- Al at the Σ5 (001) twist grain boundary in fcc Rh, one solute atom per 0.72 nm²: PBEsol (remark: the same calculation in r2SCAN missed its lab check) E_seg,min (from a bulk Rh substitutional site, negative if bound) -0.20 eV